First-principles data

1. Pd/Pd(100) (T = 445 K, F = 0.01 ML/s): VASP (PBE) terrace barrier 0.737 eV, log10 of the islands per cm² 12.08, seed left bare at 1 ML 24.5 %, atoms swapped into the seed 0.0 %